Computed values

Ag3 Sb1 Se6 Y2 (space group C2/m, No. 12); r2SCAN; formation energy: -1.00 eV/atom
Ge2 La6 Sn1 Te3 (space group C2/m, No. 12); r²SCAN+rVV10; states at the Fermi level per eV per atom of its element (La 5d): 0.11; states at the Fermi level per eV per atom of its element (La 4f): 0.019; states at the Fermi level per eV per atom of its element (Sn 5s): 0.00; states at the Fermi level per eV per atom of its element (Sn 5p): 0.24; states at the Fermi level per eV per atom of its element (Ge 4s): 0.00; states at the Fermi level per eV per atom of its element (Ge 4p): 0.088
Cu2 Sr3 Zn9 (space group Immm, No. 71); r2SCAN; mean Bader charge (Sr): 1.34 e; mean Bader charge (Cu): -0.43 e; mean Bader charge (Zn): -0.35 e
C6H16Br4N2Pb (space group P21/c, No. 14); r²SCAN shifted to the HSE06 gap with spin–orbit coupling; refractive index at 589 nm (perpendicular to the bc plane): 1.88; refractive index at 589 nm (along b): 1.95; refractive index at 589 nm (along c): 1.98
SrAu2Zn9 (space group I41/amd); r2SCAN; absorption of a small sphere in water (400 to 700 nm): 12 μm²/μm³; absorption of a small sphere in water (700 to 1350 nm): 3.4 μm²/μm³
KOsF6 (space group R-3); HSE06; calculated least direct gap: 3.81 eV
C1 Mg1 Sc2 Si1 (space group P4/mmm, No. 123); r2SCAN; field gradient Vzz (Sc): -12.3 ×10²¹ V/m²; field gradient's asymmetry (Sc): 0.09; quadrupole coupling size (Sc): 65.4 MHz; highest NQR line (Sc): 14.0 MHz; field gradient Vzz (Mg): -5.09 ×10²¹ V/m²; field gradient's asymmetry (Mg): 0.00
C3H16Cd2N2O14S3 (space group P-1, No. 2); r²SCAN+rVV10; shear modulus: 14.8 GPa; Young's modulus: 38.2 GPa; Poisson ratio: 0.29; density: 2.87 g/cm³; hydrostatic bulk modulus: 29.4 GPa; universal anisotropy index: 1.6